DFT results

Ca3NiIn3Sn2 (P-62m) / r²SCAN / Ca 3d partial density of states at the Fermi level per eV per Ca atom: 0.20 / Ni 3d partial density of states at the Fermi level per eV per Ni atom: 0.17 / In 5s partial density of states at the Fermi level per eV per In atom: 0.048 / In 5p partial density of states at the Fermi level per eV per In atom: 0.23 / Sn 5s partial density of states at the Fermi level per eV per Sn atom: 0.006 / Sn 5p partial density of states at the Fermi level per eV per Sn atom: 0.35
Zn$_2$Fe$_3$V$_2$ (Cmmm, no. 65) / r²SCAN / V 3d partial density of states at the Fermi level per eV per V atom: 0.42 / Fe 3d partial density of states at the Fermi level per eV per Fe atom: 0.71 / Zn 3d partial density of states at the Fermi level per eV per Zn atom: 0.007
La$_6$P$_2$NSe$_3$ (C2/m, no. 12) / r²SCAN+rVV10 / La 5d partial density of states at the Fermi level per eV per La atom: 0.62 / La 4f partial density of states at the Fermi level per eV per La atom: 0.093 / P 3p partial density of states at the Fermi level per eV per P atom: 0.067 / N 2p partial density of states at the Fermi level per eV per N atom: 0.047 / Se 4p partial density of states at the Fermi level per eV per Se atom: 0.067
Al$_2$GaIr$_2$NiZr$_3$ (Amm2, no. 38) / r²SCAN / Zr 4d partial density of states at the Fermi level per eV per Zr atom: 0.47 / Ni 3d partial density of states at the Fermi level per eV per Ni atom: 0.29 / Ir 5d partial density of states at the Fermi level per eV per Ir atom: 0.38 / Ga 4s partial density of states at the Fermi level per eV per Ga atom: 0.022 / Ga 4p partial density of states at the Fermi level per eV per Ga atom: 0.30 / Al 3p partial density of states at the Fermi level per eV per Al atom: 0.27
Ba5AgAu4 (P4/mmm) / r²SCAN / Ba 5d partial density of states at the Fermi level per eV per Ba atom: 1.14 / Ag 4d partial density of states at the Fermi level per eV per Ag atom: 0.037 / Au 5d partial density of states at the Fermi level per eV per Au atom: 0.057
AgPt$_2$Ca$_2$ (C2/c, no. 15) / r²SCAN / Ca 3d partial density of states at the Fermi level per eV per Ca atom: 0.19 / Pt 5d partial density of states at the Fermi level per eV per Pt atom: 0.15 / Ag 4d partial density of states at the Fermi level per eV per Ag atom: 0.044
SnCu$_2$Pd$_6$ (C2/m, no. 12) / r²SCAN / Pd 4d partial density of states at the Fermi level per eV per Pd atom: 0.42 / Cu 3d partial density of states at the Fermi level per eV per Cu atom: 0.12 / Sn 5s partial density of states at the Fermi level per eV per Sn atom: 0.092 / Sn 5p partial density of states at the Fermi level per eV per Sn atom: 0.26
Ga$_4$Pd$_2$RhSr (R-3m, no. 166) / r²SCAN / Sr 4d partial density of states at the Fermi level per eV per Sr atom: 0.36 / Rh 4d partial density of states at the Fermi level per eV per Rh atom: 0.61 / Pd 4d partial density of states at the Fermi level per eV per Pd atom: 0.26 / Ga 4s partial density of states at the Fermi level per eV per Ga atom: 0.069 / Ga 4p partial density of states at the Fermi level per eV per Ga atom: 0.34
Ir$_2$La$_4$S (C2/m, no. 12) / r²SCAN / La 5d partial density of states at the Fermi level per eV per La atom: 0.65 / La 4f partial density of states at the Fermi level per eV per La atom: 0.055 / Ir 5d partial density of states at the Fermi level per eV per Ir atom: 0.10 / S 3p partial density of states at the Fermi level per eV per S atom: 0.069
Hf3Rh2C2 (I4/mmm) / r²SCAN / Hf 5d partial density of states at the Fermi level per eV per Hf atom: 0.18 / Rh 4d partial density of states at the Fermi level per eV per Rh atom: 0.21 / C 2p partial density of states at the Fermi level per eV per C atom: 0.12
BiAu$_3$Pd$_4$ (I4/mmm, no. 139) / r²SCAN / Pd 4d partial density of states at the Fermi level per eV per Pd atom: 0.32 / Au 5d partial density of states at the Fermi level per eV per Au atom: 0.11 / Bi 6s partial density of states at the Fermi level per eV per Bi atom: 0.14 / Bi 6p partial density of states at the Fermi level per eV per Bi atom: 0.48
OsB2 (P63/mmc) / r²SCAN / Os 5d partial density of states at the Fermi level per eV per Os atom: 0.63 / B 2p partial density of states at the Fermi level per eV per B atom: 0.12